{"formula": "Cu2ZnSiTe4", "sg": "P1", "xc": "HSE", "volume [Å³/atom]": 27.0}
{"formula": "intermetallic Y3PtIn3Sn2", "sg": "P-62m", "case": "(10-10) face, 19.5-Å-thick slab", "xc": "HSE12s", "computed band gap [eV]": 0.00}
{"formula": "Ba4I4Te", "sg": "C2/m", "xc": "BEEF-vdW", "remark": "doubtful: it includes the strain energy of another functional's geometry", "formation energy [eV/atom]": -1.75}
{"formula": "CsMnBiCl6", "sg": "P312", "xc": "r2SCAN+rVV10", "largest spin moment on one atom [μB]": 4.589}
{"formula": "Zr4MoGe3 (zirconium molybdenum germanide)", "sg": "I4/mcm", "xc": "r2SCAN+rVV10", "computed band gap [eV]": 0.00}
{"formula": "Cs2CaSe2 (cesium calcium selenide)", "sg": "C2/c", "case": "V_{Cs}^{0}, 30-atom supercell, referenced to the pure elements", "xc": "N12", "remark": "doubtful: it includes the strain energy of another functional's geometry", "formation energy [eV]": 2.49}
{"formula": "Ir3NiSi2 (iridium nickel silicide)", "sg": "P-4m2", "case": "As_{Si}, sublattice concentration 1/8", "xc": "HSE", "substitution energy [eV]": 1.00}
{"formula": "FrCuO", "sg": "Cmcm", "case": "(100) surface, 15.2 Å film", "xc": "DFT-LDA", "electron affinity [eV]": 2.13}
{"formula": "intermetallic TaW2Mo3", "sg": "P4/mmm", "case": "Sn_{Ta}, sublattice concentration 1/4", "xc": "DFT-LDA", "density of states within about 0.4 eV of the Fermi level [states/eV per atom]": 0.560}
{"formula": "Pb7S2Se2Te3", "sg": "P-1", "case": "(110) face, 8.5-Å-thick slab", "xc": "r²SCAN", "surface energy [J/m2]": 0.32}
{"formula": "Pd2AgSb (palladium silver antimonide)", "sg": "Fm-3m", "case": "(110) face, 11.4-Å-thick slab", "xc": "GGA-PBEsol", "surface energy [J/m2]": 0.98}
{"formula": "CNZr3", "sg": "Imm2", "xc": "HSE", "density of states within about 0.4 eV of the Fermi level [states/eV per atom]": 0.310, "energy of mixing from Zr3N2 and Zr3C2 in the Immm structure [meV/atom]": -27.42}
{"formula": "KInS (potassium indium sulfide)", "sg": "Cmcm", "case": "(001) face, 9.0-Å-thick slab", "xc": "DFT-LDA", "remark": "doubtful: it includes the strain energy of another functional's geometry", "surface energy [J/m2]": 0.32}
{"formula": "Ir3Ga2Al", "sg": "P4/mmm", "case": "Sn substituting for Ga, 1 in 8", "xc": "r2SCAN+SOC", "substitution energy [eV]": 1.43}
{"formula": "ordered Sn0.375Ge0.5625Si0.0625", "sg": "Cm", "case": "V_{Sn}^{0} (site 1 of 6), periodic cell with 32 atoms", "xc": "r²SCAN", "density of states within about 0.4 eV of the Fermi level [states/eV per atom]": 0.191}
{"formula": "Au3VSe4", "sg": "P-43m", "case": "neutral V vacancy, 32-atom cell, from the pure elements", "xc": "GGA-PBEsol", "formation energy [eV]": 3.08}